low-density non-crystalline InGaZnO4 (mass density 5.53 g/cm³), Zn atom (bonded to 4 O; 3.38 Å from the defect) at an O vacancy holding one H (charge +1; as H on metal; the missing O was bonded to 1 In, 2 Ga and 1 Zn; nearest metals Ga at 1.7 Å, In at 2.5 Å, Ga at 2.6 Å, Zn at 2.7 Å and Ga at 3.4 Å)
functional: LAK on r2SCAN geometries
remark: such values missed their lab check; a learned potential made the glass
⁶⁷Zn quadrupolar coupling constant C_Q: -22.8 MHz

amorphous InGaZnO_x (In/Ga/Zn molar ratio 1/1/2), Zn atom (bonded to 4 O; 3.81 Å from the defect) at an O vacancy holding one H (charge -1; as H on metal; the missing O was bonded to 1 In and 2 Zn; nearest metals Zn at 1.9 Å, Zn at 2.3 Å, Zn at 2.9 Å, In at 2.9 Å and Zn at 3.3 Å)
functional: HSE06 on r2SCAN geometries
remark: such values missed their lab check; a learned potential made the glass; it may ionize in a larger cell; metals trap two of the electrons, and in HSE06 such forms are almost never as stable as charge +1; includes a lasting rearrangement of the glass; the sign means little, as η is near 1
⁶⁷Zn quadrupolar coupling constant C_Q: 20.3 MHz